Computed values

Compound  Space group  Theory  Largest atomic moment [μB]  Magnetisation [T]  Lead of parallel spins over the best other order [meV per magnetic atom]
rhombohedral CuCrSe₂  R3m, rhombohedral  r2SCAN+rVV10  2.93  0.00  -3